We ran r2SCAN on the vacancy–Si complex (V_O–Si_Hf) in hafnon (HfSiO4) (defect charge of +2) (remark: such values missed their lab check; the frozen core may make Si's shifts 10 to 20% too large) and found that its Si 2p EB(defective) − EB(pristine) in the initial-state picture for an atom 1.3 Å from the defect centre is 3.04 eV, its Si 2p EB(defective) − EB(pristine) in the initial-state picture for an atom 3.1 Å from the defect centre is 0.41 eV and its Si 2p EB(defective) − EB(pristine) in the initial-state picture for an atom 3.8 Å from the defect centre is 0.71 eV.